First-principles data

Calculations on ScPtNiGa in P63mc with PBEsol yield a min. optical phonon freq. at Γ (imag. as negative) of 70.62 cm-1.

With Stillinger-Weber (force field), we obtain for Cd4HgS2Se3 in R3m a min. optical phonon freq. at Γ (imag. as negative) of 38.05 cm-1.

Calculations on C3MoNTi3 in R3m, No. 160 with PET-OMat-S (machine-learned potential) yield a min. optical phonon freq. at Γ (imag. as negative) of 121.2 cm-1.

Calculations on YSiO in R-3m with PBEsol yield a min. optical phonon freq. at Γ (imag. as negative) of 129.1 cm-1.

Calculations on Al2CuTi3 in P2/m, No. 10 with EAM (force field) yield a min. optical phonon freq. at Γ (imag. as negative) of 73.81 cm-1.

With PET-MAD-S 1.6 (machine-learned potential), we obtain for AgF5Fr in C2/m, No. 12 a min. optical phonon freq. at Γ (imag. as negative) of -25.80 cm-1.

With rVV10, we obtain for CrPd2O6 in C2/m a min. optical phonon freq. at Γ (imag. as negative) of 120.0 cm-1.

With MACE-MPA-0 (machine-learned potential), we obtain for Ag2CuSnTe4 in I-42m a min. optical phonon freq. at Γ (imag. as negative) of 40.90 cm-1.

With PET-OMat-S (machine-learned potential), we obtain for LaMoO4 in C2/c a min. optical phonon freq. at Γ (imag. as negative) of 99.25 cm-1.

With PBEsol, we obtain for Mo3Nb2Ta in Cmm2, No. 35 a min. optical phonon freq. at Γ (imag. as negative) of 65.92 cm-1.

Calculations on MgSb2F8 in C2/m with PET-MAD-S 1.6+D3(BJ) (machine-learned potential) yield a min. optical phonon freq. at Γ (imag. as negative) of 61.57 cm-1.

Calculations on CuTi5 in Cmmm, No. 65 with SevenNet-0 (machine-learned potential) yield a min. optical phonon freq. at Γ (imag. as negative) of 92.06 cm-1.

Calculations on NaPRb2 in P63/mmc, No. 194 with BLYP yield a min. optical phonon freq. at Γ (imag. as negative) of 46.54 cm-1.

Calculations on La5Ir2Zn5 in C2/m with PET-OMat-S (machine-learned potential) yield a min. optical phonon freq. at Γ (imag. as negative) of 45.17 cm-1.

With PBEsol, we obtain for As2LaPd2Sr in P-3m1, No. 164 a min. optical phonon freq. at Γ (imag. as negative) of 73.12 cm-1.

Calculations on Ag2NiZn5 in I4/mmm, No. 139 with PBEsol yield a min. optical phonon freq. at Γ (imag. as negative) of 72.13 cm-1.

Calculations on AuCa3Ge2Sn3 in P-62m, No. 189 with PET-OMAD-S (machine-learned potential) yield a min. optical phonon freq. at Γ (imag. as negative) of 56.98 cm-1.

With PET-OMat-S (machine-learned potential), we obtain for Al5Ni2Pt2Ru in P4mm, No. 99 a min. optical phonon freq. at Γ (imag. as negative) of 56.35 cm-1.

With PBEsol, we obtain for ordered Hg0.2Zn0.8S0.6Te0.4 in Cm, No. 8 a min. optical phonon freq. at Γ (imag. as negative) of 29.86 cm-1.

Calculations on F6RaSr2 in I4/mmm, No. 139 with PBEsol yield a min. optical phonon freq. at Γ (imag. as negative) of 70.09 cm-1.

Calculations on CaNi4Si6 in I-42m, No. 121 with MACE-MPA-0 (machine-learned potential) yield a min. optical phonon freq. at Γ (imag. as negative) of 87.46 cm-1.

With PBEsol, we obtain for AgCaS3Y in P21/m, No. 11 a min. optical phonon freq. at Γ (imag. as negative) of 49.17 cm-1.

Calculations on TiPdNiAu in I-4m2 with EAM (force field) yield a min. optical phonon freq. at Γ (imag. as negative) of 118.6 cm-1.

Calculations on V3Cr3Ge2 in R32 with PBEsol yield a min. optical phonon freq. at Γ (imag. as negative) of 155.8 cm-1.

With rigid-ion Morse (force field), we obtain for NiO5Ti2 in Cmcm, No. 63 (remark: doubtful: it relaxed to a cell whose proportions differ from the given one's by over 8%) a min. optical phonon freq. at Γ (imag. as negative) of 96.06 cm-1.

Calculations on CTe2Y4 in C2/m, No. 12 with PBEsol yield a min. optical phonon freq. at Γ (imag. as negative) of 69.57 cm-1.

Calculations on Al2GeSe in I-42d, No. 122 with PBEsol yield a min. optical phonon freq. at Γ (imag. as negative) of 77.92 cm-1.

Calculations on Al3CoIrNi in Amm2, No. 38 with SevenNet-l3i5 (machine-learned potential) yield a min. optical phonon freq. at Γ (imag. as negative) of 102.9 cm-1.

With PET-OMAD-S (machine-learned potential), we obtain for Zr3Au2In in P4/mmm a min. optical phonon freq. at Γ (imag. as negative) of 57.45 cm-1.

With MACE-MPA-0 (machine-learned potential), we obtain for RbLuO2 in P63/mmc a min. optical phonon freq. at Γ (imag. as negative) of 39.11 cm-1.

Calculations on Hf2N4NbZr in I-4m2, No. 119 with PET-OMAD-S (machine-learned potential) yield a min. optical phonon freq. at Γ (imag. as negative) of -46.56 cm-1.

Calculations on C5Mo2Si3 in Imm2, No. 44 with PBEsol yield a min. optical phonon freq. at Γ (imag. as negative) of 112.3 cm-1.